Computed values

## Mg2SnZrO6 (I4/m)
MACE-MPA-0 (machine-learned potential) results
maximum zone-centre vibrational frequency of the computational cell: 866.7 cm⁻¹

## Sn2ZrPtS4Se4, neutral Sn-on-Se antisite (next to 2 Sn and 1 Zr) in a sheet, 36-atom cell, from the pure elements
PET-OMAD-S+D3(BJ) (machine-learned potential) results
E_f: 1.33 eV